Calculated properties

According to collision-limit rate theory on ωB97M-V//ωB97X-D3(BJ), the gas-phase ligand-exchange reaction MoHCl3 + BH3 → MoH2Cl2 + BH2Cl (remark: not checked against measurements; no saddle was found, and the real rate may be far lower) has a log₁₀ of the upper-bound fraction of reactive collisions at 100 °C (infinite-pressure limit) of -4.4, a log₁₀ of the upper-bound fraction of reactive collisions at 200 °C (infinite-pressure limit) of -3.2, a log₁₀ of the upper-bound fraction of reactive collisions at 300 °C (infinite-pressure limit) of -2.5 and a log₁₀ of the upper-bound fraction of reactive collisions at 400 °C (infinite-pressure limit) of -2.0. According to collision-limit rate theory on ωB97M-V//ωB97X-D3(BJ), the gas-phase insertion HfI4 + SiF2 → Hf(SiF2I)I3 (remark: this method missed its lab check on rates; no saddle was found, and the real rate may be far lower; may be far slower at low pressure; the bond is only partly broken in the product) has a log₁₀ of the upper-bound fraction of reactive collisions at 100 °C (infinite-pressure limit) of -0.6, a log₁₀ of the upper-bound fraction of reactive collisions at 200 °C (infinite-pressure limit) of -1.3, a log₁₀ of the upper-bound fraction of reactive collisions at 300 °C (infinite-pressure limit) of -1.8 and a log₁₀ of the upper-bound fraction of reactive collisions at 400 °C (infinite-pressure limit) of -2.1. According to collision-limit rate theory on ωB97M-V//ωB97X-D3(BJ), the protolytic elimination of HCl from In(NH2)Cl2 + NH3 to form In(NH2)2Cl in the gas phase (remark: this method missed its lab check on rates; no saddle was found, and the real rate may be far lower) has a log₁₀ of the upper-bound fraction of reactive collisions at 100 °C (infinite-pressure limit) of -13.8, a log₁₀ of the upper-bound fraction of reactive collisions at 200 °C (infinite-pressure limit) of -10.9, a log₁₀ of the upper-bound fraction of reactive collisions at 300 °C (infinite-pressure limit) of -9.0 and a log₁₀ of the upper-bound fraction of reactive collisions at 400 °C (infinite-pressure limit) of -7.6. At the collision-limit rate theory on ωB97M-V//ωB97X-D3(BJ) level, the gas-phase ligand-exchange reaction Ti(C2H5)F3 + Zn(C2H5)2 → Ti(C2H5)2F2 + Zn(C2H5)F (remark: not checked against measurements; no saddle was found, and the real rate may be far lower) shows a log₁₀ of the upper-bound fraction of reactive collisions at 100 °C (infinite-pressure limit) of -12.7, a log₁₀ of the upper-bound fraction of reactive collisions at 200 °C (infinite-pressure limit) of -10.0, a log₁₀ of the upper-bound fraction of reactive collisions at 300 °C (infinite-pressure limit) of -8.3 and a log₁₀ of the upper-bound fraction of reactive collisions at 400 °C (infinite-pressure limit) of -7.0. According to collision-limit rate theory on ωB97M-V//ωB97X-D3(BJ), the gas-phase protolysis ScH2Cl + H2 → ScH3 + HCl (remark: this method missed its lab check on rates; no saddle was found, and the real rate may be far lower) has a log₁₀ of the upper-bound fraction of reactive collisions at 100 °C (infinite-pressure limit) of -30.2, a log₁₀ of the upper-bound fraction of reactive collisions at 200 °C (infinite-pressure limit) of -23.9, a log₁₀ of the upper-bound fraction of reactive collisions at 300 °C (infinite-pressure limit) of -19.7 and a log₁₀ of the upper-bound fraction of reactive collisions at 400 °C (infinite-pressure limit) of -16.8. According to collision-limit rate theory on ωB97M-V//ωB97X-D3(BJ), the protolytic elimination of HF from Al(CH3O)2F + CH3OH to form Al(CH3O)3 in the gas phase (remark: this method missed its lab check on rates; no saddle was found, and the real rate may be far lower) has a log₁₀ of the upper-bound fraction of reactive collisions at 100 °C (infinite-pressure limit) of -8.0, a log₁₀ of the upper-bound fraction of reactive collisions at 200 °C (infinite-pressure limit) of -6.7, a log₁₀ of the upper-bound fraction of reactive collisions at 300 °C (infinite-pressure limit) of -5.8 and a log₁₀ of the upper-bound fraction of reactive collisions at 400 °C (infinite-pressure limit) of -5.2. At the collision-limit rate theory on ωB97M-V//ωB97X-D3(BJ) level, the protolytic elimination of HBr from Ti(CH3O)3Br + CH3OH to form Ti(CH3O)4 in the gas phase (remark: this method missed its lab check on rates; no saddle was found, and the real rate may be far lower; a second search found a slower path, over a saddle) shows a log₁₀ of the upper-bound fraction of reactive collisions at 100 °C (infinite-pressure limit) of -5.5, a log₁₀ of the upper-bound fraction of reactive collisions at 200 °C (infinite-pressure limit) of -4.5, a log₁₀ of the upper-bound fraction of reactive collisions at 300 °C (infinite-pressure limit) of -3.9 and a log₁₀ of the upper-bound fraction of reactive collisions at 400 °C (infinite-pressure limit) of -3.5.